Computed values

formula & symmetry & system & functional & remark & result \\
\hline
amorphous oxide with a metal composition of In:Ga:Zn = 1:3:2 & - & O atom (bonded to 3 Ga at 1.83 to 2.02 Å), defect-free, quenched sample 6 & HSE06 on r2SCAN geometries & such values missed their lab check; a learned potential made the glass & ¹⁷O C_Q 3.49 MHz \\
zincblende gallium phosphide & #216 & Cd–vacancy defect pair (CdGa–VP), charge +1, spin 1/2, about Cs symmetry, nucleus: Ga with 3 P at 2.32 Å, with the most spin, mean of 2 alike & DD-PBE0 on HSE06 geometries & this charge is never the stable one & N↑ − N↓ in the atom's Voronoi cell 0.184 electrons \\